When PdSnS [P213, No. 198] is calculated with r2SCAN, the shear modulus is 49.6 GPa, the Young's modulus is 128 GPa, the Poisson ratio is 0.29, the density is 7.26 g/cm³, the hydrostatic bulk modulus is 104 GPa and the universal anisotropy index is 0.13.
When Pd6AuSn2 [C2/m, No. 12] is calculated with r2SCAN, the absorption of a small sphere in water (400 to 700 nm) is 27 μm²/μm³ and the absorption of a small sphere in water (700 to 1350 nm) is 4.9 μm²/μm³.
When Li2YSbO [P4/mmm] is calculated with r2SCAN, the nearest neighbours (Li–O) is 2.17 Å, the nearest neighbours (Y–O) is 2.27 Å and the nearest neighbours (Y–Sb) is 3.07 Å.
When SrNpTiO6 [P-31c, No. 163] is calculated with r2SCAN, the formation energy is -3.3 eV per atom.